crystal; space group; case; functional; remark; result
amorphous Si3N4, surface groups: 4.3 NH2/nm² + 4.3 NH/nm²; -; "reaction N-H* + HfCp(NMe2)3 → N-Hf(C5H5)(NMe2)2* + HNMe2 (HfCp(NMe2)3 = (cyclopentadienyl)tris(dimethylamido)hafnium) at a full inhibitor layer of hexafluoroacetylacetone (enol) (bound by Hhfac + NH2* → C5HO2F6* + NH3; 1.7 per nm²), less one molecule per cell,, 1.16 nm² cell, gas at 10 Pa"; transition-state theory on HSE06-D3(BJ)//r2SCAN+rVV10; "not checked against measurements; its edge-sharing tetrahedra may be unusually reactive; one patch of a glass that a learned potential made; the slab has a lower form; with estimated vibrations"; "Arrhenius activation energy at 250 °C, relative to the adsorbed state 0.60 eV; lg(k/s⁻¹) for the reaction starting from the adsorbed state, 250 °C 5.4; log10 of the reverse rate constant in s⁻¹ at 250 °C 8.8; log10 of the fraction of impinging molecules that react at 250 °C -3.8"
fourth transition state in the aqueous cleavage of the Si-O bond of Si(OH)F2-OSiH3 (a cluster model of SiO2) by HF2⁻ with NH4⁺; -; "3 further explicit waters, etchant at 1 mol/L, its parts already together, associative path; at this point: H transfer"; B3LYP-D4/C-PCM; -; "Si–O(leaving group) distance 1.862 Å; imaginary-mode frequency ν_i (magnitude) 524 1/cm"
solid Mo(C9H14Si)(CO)3 (C9H14Si has SMILES C[Si](C)(C)c1ccccc1); -; molecular crystal, space group P-1, 2 formula units per primitive cell; r2SCAN-D4//rev-vdW-DF2; the same calculation in rev-vdW-DF2 missed its lab check on differences between like compounds; "vibrationless sublimation energy Δ_subE at 0 K 111.2 kJ mol⁻¹; ΔH_sub(298 K) estimated as ΔE_static − 2RT 106.2 kJ mol⁻¹; D4 dispersion contribution to the static sublimation energy 61.3 kJ mol⁻¹"
Pt in place of one Si atom in the top plane of the Si-terminated MnP-type RhSi(011) surface; -; axes b < a < c; rev-vdW-DF2; this method missed its lab check on pure metals; "ΔE_sub (Pt from Pt(s), Si to Si(s)) 2.04 eV; segregation energy ΔE_seg referenced to a like site 4.2 Å beneath the surface (negative values favour this site) -0.98 eV"
monoclinic zirconium(IV) oxide; P2_1/c, monoclinic; C_O-C_O, charge -2, on the O site with 4 Zr at 2.15 to 2.27 Å and the O site with 3 Zr at 2.05 to 2.16 Å, atom: C with 1 C at 1.52 Å and 4 Zr at 2.13 to 2.29 Å, part of the defect; r2SCAN ΔSCF; such values missed their lab check; C 1s BE shift due to initial-state effects, relative to the C_i defect at q = +4 -9.03 eV
reaction H2* + F* → HF* + H* on Si-terminated C54-TiSi2(111); -; -; optB88-vdW//rev-vdW-DF2; not checked against measurements; ΔE_rxn (species adsorbed separately) 0.81 eV
reaction SiN(CH3)2* → N(CH3)2* + Si* on Si-terminated HfSi(210) (axes b < c < a); -; -; r2SCAN+rVV10//rev-vdW-DF2; not checked against measurements; ΔE_rxn (species adsorbed separately) 0.32 eV
gaseous Ru(C2H4)(CO)3; -; name: tricarbonyl(ethylene)ruthenium; ωB97M-V//ωB97X-D3(BJ); -; "change in cation energy upon geometry optimization from the neutral structure -1.02 eV; energy change on structural relaxation of the anion after vertical electron attachment -0.71 eV"